First-principles data

When N2H4 adsorbed on the Ir(111) surface with 1.9 preadsorbed EtCp ligands per nm² (lateral cell area: 1.61 nm²) is calculated with rev-vdW-DF2 (remark: this method missed its lab check on clean surfaces; the clean surface's cell may differ in width), the weakening of adsorption relative to the clean surface (positive if weaker) is 0.42 eV.
When HCOO adsorbed on Ru(0001) precovered with 1.9 chd per nm² (1.59 nm² cell, chd: 1,3-cyclohexadiene) is calculated with optB88-vdW//rev-vdW-DF2 (remark: the same calculation in rev-vdW-DF2 missed its lab check on clean surfaces; the clean surface's cell may differ in width), the weakening of adsorption relative to the clean surface (positive if weaker) is -0.09 eV.
We ran rev-vdW-DF2 on Si2H6 on the Si-terminated CoSi2(111) surface bearing 3.4 acetylacetonate ligands per nm² (1.49 nm² cell, acac: acetylacetonate) (remark: this method missed its lab check on clean surfaces; the layer has a lower arrangement that the search missed; the clean surface's cell may differ in width) and found that its weakening of adsorption relative to the clean surface (positive if weaker) is 0.08 eV.